A 2D sheet of Br6 Cu1 Ru1 (space group C2/m, monoclinic) (thickness of 2 layers) was studied in HSE06+D3(BJ), where its largest spin moment on one atom equals 1.433 μB.
A Sn dopant on a Sb site (site 1 of 2) in In6 N1 P1 Sb4 (space group Pmm2, orthorhombic) (1 of 8 replaced) was studied in HSE06, where its density of states within about 0.4 eV of the Fermi level equals 0.117 states/eV per atom.